1. ZnInAlS4 in I-4, +3% biaxial strain in the (100) plane: PET-OMat-S (machine-learned potential) E_strained − E_unstrained 7.260 meV/atom, mean in-plane normal stress in the tension-positive convention 1.621 GPa
2. monoclinic Hg₂Se₃TeZn₂ in Cm, -2.4% biaxial strain parallel to (001): r2SCAN E_strained − E_unstrained 7.036 meV/atom, mean in-plane normal stress in the tension-positive convention -1.728 GPa
3. scheelite-type yttrium orthovanadate, (100) in-plane biaxial strain of -3%, no out-of-plane cell relaxation: r2SCAN E_strained − E_unstrained 24.70 meV/atom, mean in-plane normal stress in the tension-positive convention -11.96 GPa
4. monoclinic lanthanum niobate, (001) in-plane biaxial strain of +2.4%, no out-of-plane cell relaxation: PBEsol E_strained − E_unstrained 11.18 meV/atom, mean in-plane normal stress in the tension-positive convention 5.027 GPa